Calculations on LaNiRhGaP [P4/nmm, no. 129] with r2SCAN yield an average volume per atom of 17.0 A^3/atom.
Calculations on CaAg₂SiTe₄ [I222, no. 23] with r²SCAN+rVV10 yield an average volume per atom of 29.3 A^3/atom.
Calculations on LaMgPd₅P₂ [P4/mmm, no. 123] with r2SCAN yield an average volume per atom of 16.4 A^3/atom.
Calculations on LaPaN₂Te [I4mm, no. 107] with r2SCAN yield an average volume per atom of 21.1 A^3/atom.